Computed values

At the RPBE at r2SCAN's lattice level, a pair made of boron on the silicon site and phosphorus on the silicon site in HfSiO4 (space group #141) (charge 0, Cs symmetry) shows an average distance between the defect P atom and 4 neighboring O atoms of 1.549 Å and an average distance between the defect B atom and 4 neighboring O atoms of 1.510 Å.